Computed values

fluorinated (101) surface of anatase TiO2 carrying 5.2 terminal (singly bonded) and 5.2 bridging F per nm², surface F atom (bonded to Ti, and to Hf of the adsorbate; level with the adsorbate-free surface's top heavy atom) beside intact adsorbed HfCl4, adsorbed at a surface density of 0.86 × 10¹⁴ per cm²; r2SCAN ΔSCF on r2SCAN+rVV10 geometries (remark: its lab check passed, but had no case like this); F 1s core-level binding energy (CLBE, from the surface's pre-adsorption vacuum level, aligned to one measured peak) 691.46 eV
amorphous In-Ga-Zn-O (In:Ga:Zn = 2:1:3), O atom (bonded to 2 In and 2 Zn; 3.09 Å from the defect) at an O vacancy holding two H (charge +2; as one H on metal and a hydroxyl; the missing O was bonded to 3 In and 1 Zn; nearest metals In at 2.1 Å, In at 2.1 Å, Zn at 2.5 Å, In at 2.6 Å and Zn at 3.2 Å); r2SCAN meta-GGA (remark: such values missed their lab check; a learned potential made the glass); C_Q(¹⁷O) -1.01 MHz; asymmetry parameter of the nuclear quadrupole interaction 0.66
ligand-exchange pathway from RhCl(CO)2 + GeH4 to RhH(CO)2 + GeH3Cl in the gas phase; PW6B95-D3(BJ)//ωB97X-D3(BJ) (remark: not checked against measurements); ΔrH(298 K) 17.2 kJ/mol
SiO2/4H-SiC(1-100), interstitial H (charge +1; 2.9 Å into the 4H-SiC from the interface; nearest its centre are H at 0.0 Å, C at 1.1 Å and Si at 1.7 Å) in a stack; PBEsol on HSE06 geometries (remark: atoms' shifts narrowly missed their lab check; one small model of the interface); defect-induced initial-state C 1s CLS of a single atom at 3.1 Å from the centre of the defect 0.50 eV; defect-induced initial-state Si 2p CLS of a single atom at 3.2 Å from the centre of the defect 0.58 eV; defect-induced initial-state C 1s CLS of a single atom at 3.2 Å from the centre of the defect 0.43 eV
AlH3(N(CH3)3) adsorbed on Al-terminated γ-TiAl(110) precovered with 6.6 I per nm², in-plane cell area 1.37 nm²; rev-vdW-DF2 (remark: the layer rearranges into a higher form than its reference, and a lower one may exist; it may split as it lands; may include a further rebuilding of the surface); Bader net charge Q_ads -0.09 e; change in work function due to adsorption -1.00 eV; highest harmonic vibrational frequency of the adsorbate 3059 1/cm
clean wz-ZnO(10-10) surface, surface O atom (bonded to H and 3 Zn; level with the adsorbate-free surface's top heavy atom) beside reacted hexafluoroacetylacetone (enol) (split into C5HF6O2 (on Zn) and H (on O)), adsorbed at a surface density of 0.75 × 10¹⁴ per cm²; r2SCAN ΔSCF on r2SCAN+rVV10 geometries (remark: its lab check passed, but had no case like this; other products may be lower); O 1s core-level binding energy (CLBE, from the surface's pre-adsorption vacuum level, aligned to one measured peak) 537.71 eV; XPS chemical shift of O 1s from the substrate component 2.25 eV; O 1s initial-state shift vs. the substrate line 1.14 eV; ΔBE_final(O 1s) vs. substrate peak 1.11 eV
monoclinic HfO2 [P21/c], Y on Hf's site next to interstitial Cu, charge +1, spin 1/2, about C1 symmetry, nucleus: Cu with 4 O at 1.90 to 1.92 Å and 2 Hf at 2.55 Å, part of the defect and with the most spin; DD-PBE0 on HSE06 geometries; Voronoi atomic spin population ρ 0.620 electrons
Sn substituted at the Zr position in non-crystalline Ru50Zr50, arithmetic mean over sites; PBEsol on r2SCAN geometries (remark: not checked against measurements; a learned potential made the glass; only 1 site gave a value); site-substitution energy against elemental bulk Sn and Zr 0.55 eV
wz-AlN:Mg,Hf with 16.7% Mg and 16.7% Hf as percentages of all cation sites, (0001) epitaxial film, -2% biaxial strain, alloy modeled by one Al32Mg8Hf8N48 SQS, polarization reversal of 48 formula units along the lowest path found without constraints; DFT-LDA (remark: not checked against measurements); switching barrier Eb 70.8 meV per formula unit
bare tetragonal SrTiO3(001), TiO2-ended, ordered monolayer of the amine C8H19N (R-NH2 → RNH2*, R = octyl), coverage 4.95 molecules nm⁻², 3 per surface cell; rev-vdW-DF2; n(gauche) for the tail bonds 0 per cell; mean count of surface attachment bonds 1 per molecule; average length of the bonds between the molecule's nitrogen and surface titanium 2.29 Å
dissociation of CH3CH(CH2)CH3* into CH3C(CH2)CH3* and H* on the Al-terminated Al3Ta(110) surface precovered with 17.2 Al atoms/nm², in-plane cell area 1.4 nm²; RPBE//rev-vdW-DF2; reverse barrier height, Eb,rev, from products at infinite separation on the surface 0.43 eV
single Os atom adsorbed on monolayer 1T-ZrS2; transition-state theory on r2SCAN+rVV10 (remark: this method missed its lab check on barriers; a lower route may have been missed; assumes that the spin changes freely along the path; the prefactor is assumed, and may be tenfold off); jump rate per path along the easiest diffusion direction at 25 °C 0.0080 s⁻¹; jump rate per path along the easiest diffusion direction at 100 °C 9.8 s⁻¹; jump rate per path along the easiest diffusion direction at 250 °C 36000 s⁻¹; jump rate per path along the easiest diffusion direction at 400 °C 3.6e+06 s⁻¹